Calculated properties

formula & space group & functional & result \\
\hline
La6AgSe5 & C2/m & r2SCAN+rVV10 & average Bader volume of Ag 36.0 Å3; average Bader volume of La 23.8 Å3; average Bader volume of Se 32.8 Å3 \\
Sr4Pt3Ga & Pmm2 & r2SCAN & calculated energy band gap 0.00 eV \\
Pt2AgSn4 & R-3m & r2SCAN & density of states at the Fermi level with spin-orbit coupling 0.33 per eV per atom \\
RhVNb & #74 & r2SCAN & unscreened intraband plasma energy 3.23 eV; lowest of the three principal unscreened plasma energies 2.65 eV; lowest plasmon energy ħω_pl 10.11 eV; solar absorptance at zero transmittance 36 %; visible light transmission (VLT) through a 10 nm film 12 %; energy width ΔE of the hyperbolic window 0.00 eV \\
Zr3PdPt2Zn3 & P-62m & r2SCAN & average Bader volume of Zr 13.9 Å3; average Bader volume of Pd 20.4 Å3; average Bader volume of Pt 24.6 Å3; average Bader volume of Zn 14.9 Å3 \\
ordered CaCuSb0.5P0.5 & #187 & r2SCAN & mean Bader effective charge QB of Ca 1.44 e; mean Bader effective charge QB of Cu -0.20 e; mean Bader effective charge QB of Sb -1.06 e; mean Bader effective charge QB of P -1.42 e \\
ScTaS4 & C2/m & r2SCAN+rVV10 & elastic constant C11 42.3 GPa; elastic constant C12 10.2 GPa; elastic constant C13 30.4 GPa; elastic constant C22 149 GPa; elastic constant C23 26.1 GPa; elastic constant C33 95.1 GPa \\
AuPtSr2 & #11 & r2SCAN & bulk modulus 50 GPa \\
PtNi8 & #139 & r2SCAN & dNN(Ni–Ni) 2.43 Å; Ni–Pt nearest-neighbor distance 2.54 Å \\
Pd2MgAs & #62 & r2SCAN & optical absorption per unit volume of a small spherical particle in water between 400 and 700 nm 17 μm²/μm³; optical absorption per unit volume of a small spherical particle in water between 700 and 1350 nm 7.2 μm²/μm³ \\
potassium scandium tungstate & #15 & r2SCAN & splitting of the top two valence bands 0.08 eV \\
Co4FeTi5 & #123 & r2SCAN & mean imaginary dielectric constant ε₂ due to interband transitions at wavelengths of 800 to 2500 nm 16 \\
VCaO3 & #2 & r2SCAN+U & magnetisation μ0M 0.20 T \\
WPt8 & I4/mmm & r2SCAN & mean Bader effective charge QB of W 1.55 e; mean Bader effective charge QB of Pt -0.19 e \\
Ca2(CN2)Cl2 & C2/m & r2SCAN & C–N nearest-neighbor distance 1.23 Å; Ca–N nearest-neighbor distance 2.45 Å; Ca–Cl nearest-neighbor distance 2.86 Å \\
Ga2InNaCl8 & #147 & r2SCAN+rVV10 & electron effective mass m* 1.40 m_e \\